Computed values

Dicarbonyl(cyclopentadienyl)(ethyl)ruthenium adsorbed on a full inhibitor layer of (dimethylamino)trimethylsilane (bound by SiMe3(NMe2) + H* → SiC3H9* + C2H7N; 2.8 per nm²) on amorphous SiO2 with 4.1×10¹⁴ OH/cm² (1.45 nm² cell) was studied in transition-state theory on HSE06-D3(BJ)//r2SCAN+rVV10 (remark: not checked against measurements; one patch of a glass that a learned potential made; the slab has a lower form; with estimated vibrations), where its log10 of the first-order rate constant for molecular desorption in s⁻¹ at 150 °C equals 11.9.